Calculated properties

hydroxylated m-HfO2(-111) slab with 2.3 singly coordinated and 2.3 bridge-bonded OH groups per nm² of surface, N atom (in C4H13HfN2; bonded to 2 C and Hf) of the adsorbed product of the step O-Hf(NMe2)3* → O-HfH(NMe2)2* + MeN=CH2 (earlier: Hf(NMe2)4 binds at O-H and loses NMe2 as HNMe2), coverage 0.76 per nm²
functional: r2SCAN+rVV10
remark: the product may have lower forms
r(N-C): 1.45 Å
r(N-Hf): 2.05 Å
perpendicular height above the outermost heavy atom of the adsorbate-free substrate: 2.7 Å

hydroxylated α-cristobalite SiO2(101) (single silanols, 4.9 OH/nm²), N atom (in C6H18HfN3OZn; bonded to 2 C and Hf; one of 2 alike) of the adsorbed product of the step Zn-O-H* + Hf(NMe2)4 → Zn-O-Hf(NMe2)3* + HNMe2 (earlier: ZnMe2 binds at O-H and loses Me as CH4, then H2O replaces the grafted group's Me with OH, releasing CH4), coverage 0.61 per nm²
functional: r2SCAN+rVV10
remark: the product may have lower forms
r(N-C): 1.45 Å
r(N-Hf): 2.04 Å
perpendicular height above the outermost heavy atom of the adsorbate-free substrate: 4.6 Å